DFT (PBEsol) gives cubic MgZrAuZn in F-43m a DOS within ~0.2 eV of EF of 0.414 states/eV per atom, an average Fermi velocity of 5.623 10⁵ m/s, an arithmetic mean of the Voigt and Reuss shear moduli of 43.69 GPa, a Young's modulus E in the Hill approximation of 116.0 GPa, a C11 of 142.9 GPa and a C12 of 96.81 GPa.